First-principles data

With DFT-PBEsol, we obtain for SnSi2 (Imma) (-0.75% equibiaxial strain in (001)) a volume of 23.8 Å^3/atom.
With DFT-r2SCAN, we obtain for KSbO2 (C2/c) a volume of 18.8 Å^3/atom.
With DFT-r2SCAN, we obtain for Ga2AlN2P (Imm2) a volume of 13.7 Å^3/atom.
Calculations on Mg2CdHgSe4 (I-4) with PBEsol+D3 yield a volume of 26.8 Å^3/atom.